Within harmonic phonons in HSE06 (as a correction to r²SCAN's), Ba3SnO5 (space group I4/mcm) is found to have a minimum Γ-point optical mode frequency with the HSE06 hybrid functional (imaginary modes negative) of -105 cm^-1, a maximum HSE06 phonon frequency at Γ (no NAC) of 714 cm^-1, a lowest phonon frequency at cell-doubling wavevectors (HSE06, negative if imaginary) of -133 cm^-1, a frequency of the most unstable phonon mode in HSE06 (negative, or 0 if all modes are stable) of -133 cm^-1 and a highest HSE06 phonon frequency of 725 cm^-1.

Within harmonic phonons in HSE06 (as a correction to r²SCAN's), Y8GeSi7O28 (space group Cm) is found to have a minimum Γ-point optical mode frequency with the HSE06 hybrid functional (imaginary modes negative) of 55 cm^-1, a maximum HSE06 phonon frequency at Γ (no NAC) of 1107 cm^-1, a lowest phonon frequency at cell-doubling wavevectors (HSE06, negative if imaginary) of 56 cm^-1, a frequency of the most unstable phonon mode in HSE06 (negative, or 0 if all modes are stable) of 0 cm^-1, a highest HSE06 phonon frequency of 1141 cm^-1 and an average phonon frequency (HSE06) of 444 cm^-1.

weberite-type La3TaO7 (space group Cmcm) was studied in harmonic phonons in HSE06 (as a correction to r²SCAN's), where its minimum Γ-point optical mode frequency with the HSE06 hybrid functional (imaginary modes negative) equals -52 cm^-1, its maximum HSE06 phonon frequency at Γ (no NAC) equals 861 cm^-1, its lowest phonon frequency at cell-doubling wavevectors (HSE06, negative if imaginary) equals -61 cm^-1, its frequency of the most unstable phonon mode in HSE06 (negative, or 0 if all modes are stable) equals -61 cm^-1 and its highest HSE06 phonon frequency equals 861 cm^-1.